HSE06 on r²SCAN geometries predicts that an O atom (neighbours Ga at 1.82 Å (which has 4 O), Zn at 1.91 Å (4 O), Zn at 1.98 Å (4 O); 3.44 Å from the defect) at an O vacancy holding two H (charge 0; as two H on metals; the missing O was bonded to 2 Ga and 1 Zn; nearest metals Ga at 1.8 Å, Ga at 1.9 Å, Zn at 2.4 Å, Zn at 2.6 Å and Ga at 3.4 Å) in amorphous Ga-Zn oxide (Ga:Zn = 1:1) (remark: such values missed their lab check; a learned potential made the glass; includes a lasting rearrangement of the glass) has a C_Q(¹⁷O) of 4.02 MHz and a ηQ of 0.78.
HSE06 ΔSCF on r²SCAN+rVV10 geometries predicts that a surface O atom (bonded to 2 Ta, and to Mo of the adsorbate; 2.9 Å below the adsorbate-free surface's top heavy atom) beside intact adsorbed MoO2Cl2 on amorphous Ta2O5 with 4.7 OH per nm² (coverage 0.79 per nm²) (remark: its lab check passed, but had no case like this; one small patch, and a learned potential made the glass; the surface is metastable, as it has a lower form) has a binding energy Eb of the oxygen 1s level with respect to the vacuum level of the surface without adsorbates (calibrated to one measured line) of 535.47 eV and an O 1s chemical shift referenced to the substrate's own O 1s line of 0.16 eV.
rev-vdW-DF2 gives CH3CH2CH2CH3 on the Al/Ru-terminated (110) surface of RuAl a d(C–C) in the adsorbate of 1.52 Å.
HSE06-D3(BJ)//r²SCAN+rVV10 predicts that the etch step F2(g) → F (on a further I) + F (on a further I), with none of the surface's bonds parted, and I-I formed (the first reaction of F2 near the Si-Si dimer bond of (*Si)2(*SiI)SiI) on Si(100)-(2×1), with one I on each dimer atom (1.18 nm² cell) (remark: not checked against measurements; includes the strain of a crowded layer) has an E_rxn (product minus isolated reactants) of -1.14 eV.
PBEsol on HSE06 geometries gives a C-for-O substitution complexed with a Ge-for-Ga substitution in β-Ga2O3 (charge 0, spin 1/2, on the Ga site with 4 O at a mean 1.84 Å and the O site with 3 Ga at a mean 1.87 Å, about C1 symmetry, nucleus: Ge with 3 O at 1.79 to 1.81 Å and 1 C at 1.83 Å, part of the defect, 1.83 Å from the atom with the most spin) a ⁷³Ge NQCC (eQV_zz/h) of 59.7 MHz and a net spin within the atom's Voronoi cell of 0.023 electrons.
HSE06-D3(BJ)//r²SCAN+rVV10 predicts that the reaction Ti* + 4 F* + Ga(NMe2)3(g) → Ti vacancy + TiF3(NMe2)(g) + GaF(NMe2)2(g) at a top Ti atom (originally bonded to 4 O and 2 F) on fluorinated anatase TiO2(101), with 10.3 F per nm² (1.16 nm² cell) (remark: r2SCAN+rVV10 missed its lab check on which materials etch) has a net reaction energy per atom removed of 3.69 eV.
LAK on r²SCAN geometries predicts that a Ga atom (bonded to 4 O; 2.93 Å from the defect) at an O vacancy holding one H (charge +1; as H on metal; the missing O was bonded to 3 Ga; nearest metals Ga at 1.9 Å, Ga at 2.3 Å, Ga at 2.7 Å, Ga at 2.9 Å and Ga at 2.9 Å) in amorphous In-Ga mixed oxide with a molar In-to-Ga ratio of 1:2 (remark: such values missed their lab check; a learned potential made the glass) has a ⁷¹Ga NMR quadrupolar coupling parameter C_Q of 22.9 MHz.
r²SCAN+rVV10//rev-vdW-DF2 predicts that the reaction Ti(C2H5)CpCl2* → TiCpCl2* + C2H5* on Al-terminated γ-TiAl(110) (remark: the same calculation in rev-vdW-DF2 missed its lab check; the energy of spin polarization is rev-vdW-DF2's; the program warned about an electronic state; the slab's lower magnetic state isn't used) has an activation energy from the adsorbed reactant of 0.81 eV.
DD-r²SCAN predicts that F on O's site next to Y on Hf's site in monoclinic HfO2 (space group P21/c) (in its lowest form at each charge) (remark: the supercell may bias an open shell's anisotropy; not checked against measurements) has a formation energy shift per percent of tensile biaxial (001) strain, q = -1, at EF = EV of -148 meV/% and a formation energy change per unit tensile strain under [100] uniaxial stress, q = -1, EF at the valence band maximum of -121 meV/%.
HISS predicts that a H interstitial defect in c-BAs (N↑ − N↓ equivalent to 1 μB at q = 0 and 0 μB at q = -1, higher-lying local minimum at q = 0) (remark: this method missed its lab check) has an ε(0/−) − Ev of 0.78 eV and an Ec − ε(0/−) of 1.37 eV.
HSE predicts that a vacant Si site near the interface of SiO2 on 4H-SiC(11-20) (distance to interface 1: 3.8 Å, within 4H-SiC, site coordination: 4 C) (remark: one site in one model; the defect moves or rebonds away from this site; this method missed its lab check) has an Et − Ev (+2/+1), 4H-SiC of 1.14 eV, an energy of the 4H-SiC CBM above the +2/+1 transition level of 2.00 eV, an Et − Ev (+2/+1), a-SiO2 of 3.53 eV, an EC − Et (+2/+1, a-SiO2) of 3.94 eV, an Et − Ev (+1/0), 4H-SiC of 2.02 eV and an energy of the 4H-SiC CBM above the +1/0 transition level of 1.11 eV.
binary-encounter-Bethe (BEB) theory on G0W0 levels//ωB97X-D3(BJ) gives gaseous dmamp (name: 1-dimethylamino-2-methyl-2-propoxyl radical) (remark: this method missed its lab check) a σ_max (total electron-impact ionization) of 21.5 Å².
r²SCAN predicts that a Hf-for-Ge substitution complexed with a vacant Ge site in alpha-quartz GeO2 (global-minimum configuration found for each charge state) (remark: the supercell may bias an open shell's anisotropy; depends on the cell's size; not checked against measurements) has a formation energy shift per percent of tensile biaxial (001) strain, q = -1, at EF = EV of -52 meV/%, a lowest slope of formation energy vs. tensile strain among defect orientations, uniaxial stress along [100], charge -1, Fermi level at the valence band maximum of -113 meV/% and a strain coefficient of the formation energy (tension positive) for uniaxial loading along [100] with free lateral relaxation, most positive over orientations, charge -1, Fermi level at EV of 80 meV/%.
harmonic transition-state theory on optB88-vdW//rev-vdW-DF2 predicts that the reaction (Cp)* → cyclo[CCHCHCHCH]* + H* on Si-terminated hexagonal MoSi2(10-11) (remark: the same calculation in rev-vdW-DF2 missed its lab check on barriers) has a log10 kf(200 °C) in s⁻¹ of -0.3, a log10 kf(300 °C) in s⁻¹ of 1.9, a log10 kf(400 °C) in s⁻¹ of 3.5 and a log10 of the reverse rate constant in s⁻¹ at 300 °C, per site at unit coverages of -3.3.
HSE06 on r²SCAN geometries gives an In atom (bonded to 6 O; 3.84 Å from the defect) at interstitial H (charge -1; as a hydroxyl; nearest metals In at 2.6 Å, In at 2.7 Å, In at 2.8 Å, In at 3.5 Å and In at 3.6 Å) in amorphous In2O3 (remark: such values missed their lab check, which had only other elements; a learned potential made the glass; the structure isn't a minimum in HSE06; it may ionize in a larger cell; metals trap two of the electrons, and in HSE06 such forms are almost never as stable as charge +1; includes a lasting rearrangement of the glass) a ¹¹⁵In NQCC (C_Q) of -154 MHz.
HSE06 on r²SCAN geometries predicts that an O atom (bonded to 2 In and 1 Ga; 3.99 Å from the defect) at an O vacancy with one H 2.2 Å away (charge -1; as H on metal; the missing O was bonded to 2 In and 1 Zn; the metals nearest to the vacant site are Zn at 1.7 Å, In at 2.0 Å, In at 2.4 Å, Zn at 2.9 Å and Ga at 3.5 Å) in amorphous In-Ga-Zn oxide (In:Ga:Zn = 2:1:2) (remark: such values missed their lab check; a learned potential made the glass; metals trap two of the electrons, and in HSE06 such forms are almost never as stable as charge +1) has a C_Q(¹⁷O) of 4.88 MHz.
rev-vdW-DF2 gives CHCC* dissociating to CCC* + H* on Al/Cu-terminated θ-CuAl2(101) (remark: not checked against measurements; the surface itself rearranges) an energy change of the surface reaction, each species adsorbed on its own of 0.69 eV.
HSE gives a Ga vacancy near the interface of HfO2 on GaN(0001) (6.1 Å into the GaN from interface 1, the Ga face, (0001), of GaN against HfO2, at a site bonded to 4 N) (remark: one site in one model; this method missed its lab check) a Fermi contact coupling of 14N at the atom carrying the most spin, charge state -2 of 38.1 MHz.
PBEsol on HSE06 geometries predicts that a Si-on-Hf antisite defect complexed with a Ti-for-Hf substitution in HfSiO4 (space group I41/amd, no. 141) (charge -1, spin 1/2, about Cs symmetry, nucleus: Si with 5 O at 1.69 to 1.94 Å and 1 Si at 2.55 Å, part of the defect, 3.31 Å from the atom with the most spin) (remark: the isotropic part lacks core polarization) has a ²⁹Si isotropic hyperfine coupling constant of -3.39 MHz and an axial spin-dipolar term b of the ²⁹Si A-tensor (A∥ = a_iso + 2b) of -1.02 MHz.
rev-vdW-DF2 predicts that the band of the antisymmetric Mo-O stretch of O bonded to Mo (mixed with the bend of NH bonded to three Al; one mode per cell) at the reacting site after the step O-H* + MoO2Cl2 → O-MoO2Cl* + HCl on OH/H-terminated AlN(10-10) (one OH on each surface Al, one H on each surface N) (supercell cross-section 0.9 nm²) (remark: the product may have lower forms) has an average bond length for the stretching mode of 1.711 Å.
GGA-PBEsol predicts that the band of the antisymmetric deformation of CH3 bonded to Ir (2 modes per cell) at the reacting site before the step Me* + H* → CH4 (earlier: CH4 dissociates at a bond to H) on pristine Ir(111) slab (supercell cross-section 1.0 nm²) (remark: not checked against measurements) has an infrared band strength per cell for out-of-plane polarisation of 0.0 km/mol.
HSE06 on r²SCAN geometries gives an O atom (bonded to 3 In and 1 Zn; 3.56 Å from the defect) at interstitial H (charge -1; as H on metal; nearest metals In at 2.0 Å, In at 2.0 Å, Zn at 2.6 Å, Zn at 3.0 Å and Ga at 3.2 Å) in non-crystalline In–Ga–Zn oxide with [In]:[Ga]:[Zn] = 5:1:3 (remark: such values missed their lab check; a learned potential made the glass; usually not the lowest form at this charge) a C_Q(¹⁷O) of 2.55 MHz.
HSE gives a Nb-for-Ga substitution in wurtzite GaN (charge +1, spin 1/2, about C1 symmetry, nucleus: Nb with 4 N at 1.98 to 2.05 Å, part of the defect and with the most spin) (remark: transition-metal guests' couplings missed their lab check; much of the isotropic part may be the PAW potential's error; the PAW potential put a test molecule's isotropic part far off; the orbital term is left out, and may be large) an A_iso(⁹³Nb) of -184 MHz.
HSE gives a near-interface Si dangling bond with three O back-bonds at SiO2/Si-strained Si0.75Ge0.25(001) (3.6 Å into the amorphous SiO2 from interface 2, total charge 0, reaction: Si-H + NH3 → Si-NH2 + H2) (remark: one path at one site in one model; an end point may not be fully relaxed; the products have a lower arrangement; not checked against measurements) a product-state energy referenced to the isolated neutral passivated defect and gaseous NH3 of -0.02 eV.